ωB97X-D3(BJ) predicts that gaseous ReI5⁻ (quartet, anion of: rhenium pentaiodide) has a zero-point energy of 0.088 eV, a harmonic frequency of the softest vibrational mode of 25 cm^-1 and a highest normal-mode frequency (harmonic) of 226 cm^-1. a collision-limit estimate on PBE0-D3(BJ) with Lindemann falloff gives the gas-phase reaction Al(CH3CH(CH3)O)(CH3)2 → Al(CH3CH(CH3)O)(CH3) + CH3 (remark: not checked against measurements) a decadic logarithm of the maximum rate coefficient in s⁻¹ at 300 °C in 100 Pa of N₂ of -12.3. rev-vdW-DF2 predicts that SiF₃ adsorbed on the Rh(111) surface (remark: this method missed its lab check) has a formation energy referenced to gas-phase HF, SiH₄ and H₂ of -4.96 eV. r²SCAN gives the (0001) 1SSF(3,1) in SiC (P6₃mc) (4H polytype, Zhdanov numbers counted towards the Si face) an excess volume per unit fault area, ΔV/A of 0.001 Å and an electron potential energy discontinuity at the fault, positive if higher on the cation-face side of -0.002 eV.